Simulation summary

At the DFT-PBE level, AlBNP [P3m1, no. 156] (P = 5 GPa) shows a mean atomic volume of 11.3 Å3/atom. At the LDA (VWN)+SOC level, AuSb2 [Fm-3m] shows a calculated bandgap of 0.00 eV. Experiment gives AuSb2 (C2) a band gap of 0 eV (a metal, no gap). At the DFT (r2SCAN) level, CaCu2S2 [I4/mmm, no. 139] shows a C11 of 160.4 GPa, a C12 of 31.19 GPa, a C13 of 50.76 GPa, a C33 of 153.6 GPa and a C44 of -0.87 GPa. At the revTPSS level, BaCaSn2O6 [P4/mmm] shows an effective mass of electrons of 0.19 m_e. According to DFT (r2SCAN), Pt2Pd2GeSi3 [Pm, no. 6] (-1.6% (001) biaxial strain) has a D(E) averaged from about 0.2 eV below to about 0.2 eV above E_F of 0.271 states/eV per atom. According to PBE+U, CuVGe2O6 [C2/c] has a net magnetic moment μ of 0.00 Bohr magnetons per atom. At the DFT-PBEsol level, Ta6CN5 [P2/m, no. 10] shows a mean atomic volume of 10.6 Å3/atom. At the DFT-PBE level, Ge3C [P2/m, no. 10] (remark: without LO-TO splitting) shows a highest optical phonon frequency at Γ of 925 cm-1. At the DFT-PBEsol level, PtPdNi2Si4 [Pm] shows a D(E) averaged from about 0.4 eV below to about 0.4 eV above E_F of 0.277 states/eV per atom. At the rev-vdW-DF2 level, PbZrBr6 [P312, no. 149] shows a mean atomic volume of 34.6 Å3/atom. At the GFN1-xTB (tight binding) level, Al6PAs5 [P3m1] shows a G_H of 29.33 GPa, a VRH-averaged elastic modulus E of 76.99 GPa, a C11 of 115.0 GPa, a C12 of 49.40 GPa, a C13 of 41.28 GPa and a C33 of 122.0 GPa. According to MEAM (force field), PtCu3 [C2/m, no. 12] has a mean atomic volume of 12.8 Å3/atom.